Formula  Symmetry  Functional  Imaginary part of the film's refractive index at 193 nm  Real part of the film's complex refractive index at 193 nm  Thickness giving an optical density (OD) of 3 at a wavelength of 193 nm [nm]
rhombohedral ScWMoB6  R3m  r2SCAN, with independent particles  1.89  2.11  55